crystal	space group	method	remark	result
monoclinic Cu2ZrSTe2	C2/m, monoclinic	r2SCAN meta-GGA	-	directionally averaged hole effective mass (harmonic mean) 0.334 m_e
monoclinic AgAlSO5	C2/c, monoclinic	r2SCAN+D3(BJ)-ATM	-	directionally averaged hole effective mass (harmonic mean) 4.009 m_e
Y6MoO12	R-3	r2SCAN meta-GGA	-	directionally averaged hole effective mass (harmonic mean) 2.182 m_e
monoclinic BaSrTiSe4	P21/m, monoclinic	GGA-PBEsol	-	directionally averaged hole effective mass (harmonic mean) 0.867 m_e; VRH shear modulus G 9.54 GPa; Hill Young's modulus EH 26.04 GPa; Poisson's ratio (Voigt–Reuss–Hill average) 0.364; polycrystalline longitudinal sound velocity 3.045 km s⁻¹; speed of sound (shear waves, polycrystal) 1.407 km s⁻¹
cubic ZnHfF6	Fm-3m, cubic	r2SCAN meta-GGA	doubtful	directionally averaged hole effective mass (harmonic mean) 1.238 m_e
BaSr3Mg2Sb3As	Cm	GGA-PBEsol	-	directionally averaged hole effective mass (harmonic mean) 0.490 m_e; VRH shear modulus G 20.34 GPa; Hill Young's modulus EH 51.33 GPa; maximum zone-centre phonon frequency ω_max of the modelled cell 246.5 cm⁻¹; ΔE_mix vs. Cm BaSr3Mg2Sb4 and Cm BaSr3Mg2As4 3.622 meV atom⁻¹; Poisson's ratio (Voigt–Reuss–Hill average) 0.262
monoclinic CaLaAgS3	P21/m, monoclinic	TASK	doubtful	directionally averaged hole effective mass (harmonic mean) 1.345 m_e
monoclinic Mg4ZnCdO6	C2/m, monoclinic	r2SCAN meta-GGA	-	directionally averaged hole effective mass (harmonic mean) 1.066 m_e; maximum zone-centre phonon frequency ω_max of the modelled cell 627.3 cm⁻¹; ΔE_mix vs. P-3m1 Mg2CdO3 and P-3m1 Mg2ZnO3 19.98 meV atom⁻¹
cubic NbRhGe	F-43m, cubic	MS0	-	directionally averaged hole effective mass (harmonic mean) 0.435 m_e
monoclinic ZrPt2SSe5	Cm, monoclinic	r2SCAN+rVV10	-	directionally averaged hole effective mass (harmonic mean) 0.583 m_e
rhombohedral Li4BaP2	R-3m, rhombohedral	mBJ	-	directionally averaged hole effective mass (harmonic mean) 0.614 m_e
tetragonal Cs2MgI2Br2	I4/mmm, tetragonal	GGA-PBEsol	-	directionally averaged hole effective mass (harmonic mean) 1.450 m_e; VRH shear modulus G 6.07 GPa; Hill Young's modulus EH 16.07 GPa; C11 30.43 GPa; C12 11.46 GPa; C13 6.95 GPa
tetragonal PbB2S4	I422, tetragonal	TASK	-	directionally averaged hole effective mass (harmonic mean) 0.597 m_e
monoclinic ordered K2Sn0.5Ge0.5SeTe	Pm, monoclinic	GGA-PBEsol	-	directionally averaged hole effective mass (harmonic mean) 0.378 m_e; VRH shear modulus G 7.20 GPa; Hill Young's modulus EH 18.72 GPa; maximum zone-centre phonon frequency ω_max of the modelled cell 246.8 cm⁻¹; ΔE_mix vs. P21/m K2SnSeTe and P21/m K2GeSeTe -1.953 meV atom⁻¹; Poisson's ratio (Voigt–Reuss–Hill average) 0.301
K3AgBr3I	Cm	r2SCAN+SOC	-	directionally averaged hole effective mass (harmonic mean) 3.681 m_e
orthorhombic SnGe4Si	Imm2, orthorhombic	r2SCAN meta-GGA	doubtful: the gap is so narrow that the bands may be inverted	directionally averaged hole effective mass (harmonic mean) 0.050 m_e